DFT results

| Crystal | Space group | Method | Separation of the n-type and p-type Fermi-level pinning energies [eV] |
|---|---|---|---|
| Li2CdSnSe4 | I-42m | derived from HSE06, and from the study of doping limits (r2SCAN+rVV10, against HSE06's band edges) | 1.15 |